First-principles data

Calculations on a surface Ge atom (bonded to Cl and 2 Ge, and to O of the adsorbate; 1.0 Å below the adsorbate-free surface's top heavy atom) beside reacted RuO4 (inserted into a surface bond) on Ge(100)-(2×1), with one Cl on each dimer atom (coverage 0.78 per nm²) with PBEsol ΔSCF on r²SCAN+rVV10 geometries (remark: its lab check passed, but had no case like this; a 3p hole stands in for the 3d one; other products may be lower) yield a Ge 3d5/2 BE (vs. E$_{vac}$ of the adsorbate-free surface, one-point calibration to experiment) of 35.71 eV and a germanium 3d5/2 core-electron binding energy shift (ΔCEBE) from the same level in the substrate of 0.50 eV.